Calculated properties

A Zr atom (bonded to 4 Cl, and to 2 O of the surface) of intact adsorbed ZrCl4 on amorphous HfO2 with 6.7 OH per nm² (coverage 0.84 per nm²) was studied in HSE06 ΔSCF on r2SCAN+rVV10 geometries (remark: its lab check passed, but had no case like this; one small patch, and a learned potential made the glass; its calibration, in a metal, may not carry over; a bond of the surface opens; less sure for a transition metal in a compound), where its zirconium 3d5/2 ionisation energy referred to the adsorbate-free surface's vacuum level after calibration against a single measured line equals 186.80 eV. Within RPBE//rev-vdW-DF2, SiI2N(CH3)2(a) → SiIN(CH3)2(a) + I(a) on the Si-terminated (112) face of the tetragonal polymorph of WSi2 (remark: not checked against measurements) is found to have a ΔE of reaction with adsorbates at infinite separation of -0.50 eV. a neutral Tc atom interacting with a neutral Te atom in vacuum (lowest electronic state found, relative to the separated-atom limit) was studied in scalar-relativistic ωB97M-V (remark: not checked against measurements), where its V(r = 0.8 Å) equals 629.4 eV, its V(r = 0.9 Å) equals 397.4 eV, its V(r = 1 Å) equals 258.9 eV, its V(r = 1.1 Å) equals 170.8 eV, its V(r = 1.2 Å) equals 113.0 eV and its V(r = 1.3 Å) equals 74.94 eV. Within r2SCAN+rVV10//rev-vdW-DF2, the reaction SiHOH* → OH* + SiH* on W(110) (remark: not checked against measurements) is found to have a ΔE of reaction with adsorbates at infinite separation of -0.28 eV. a neutral Ca atom interacting with a neutral Lu atom in vacuum (lowest electronic state found, positive when Lu carries the partial positive charge) was studied in scalar-relativistic r2SCAN, where its electric dipole moment at an internuclear distance of 2.2 Å equals -3.50 D, its electric dipole moment at an internuclear distance of 2.4 Å equals -1.61 D, its electric dipole moment at an internuclear distance of 2.6 Å equals -0.83 D and its electric dipole moment at an internuclear distance of 2.8 Å equals 1.20 D. Within r2SCAN with semicore states, an In atom (bonded to 5 O at 2.09 to 2.29 Å) in amorphous InZnO_x (In/Zn = 2/1) (pristine, quenched model 2) (remark: such values missed their lab check, which had only other elements; a learned potential made the glass) is found to have a C_Q(¹¹⁵In) of -116 MHz. Within HSE06, the tetragonal P42/nmc phase of ZrO2 with La (3.12% of cation sites) and Gd (3.12% of cation sites), charge-balanced by vacancies on 1.56% of the O sublattice (fully relaxed, single Zr30LaGdO63 SQS) (remark: the same calculation in r2SCAN+rVV10 missed its lab check) is found to have an average low-frequency dielectric constant at constant strain of 49.5, a smallest principal component of the clamped static dielectric tensor of 21.0, an intermediate principal low-frequency dielectric constant at constant strain, ionic plus electronic of 63.5 and a highest principal component of the static clamped-strain permittivity of 63.9. Within RPBE on rescaled r2SCAN geometries, a pair of nitrogen and oxygen interstitials in copper in Fm-3m (108-atom host supercell, solutes separated by 2.67 Å, 2 host atoms adjacent to both, 6 copper atoms around N and 6 around O) (remark: not checked against measurements) is found to have an Eb (positive if bound) of 0.023 eV.